{"formula": "hexagonal AgAuSr", "sg": "P-6m2, hexagonal", "xc": "r²SCAN", "plasma energy ħω_p [eV]": 5.01, "root-mean-square Fermi velocity [×10⁵ m/s]": 9.03, "interconnect figure of merit ρλ [×10⁻¹⁶ Ω m²]": 18.1, "smallest principal plasma frequency [eV]": 3.97, "largest principal value of ωp [eV]": 5.46, "ρ × λ (best axis) [×10⁻¹⁶ Ω m²]": 15.6}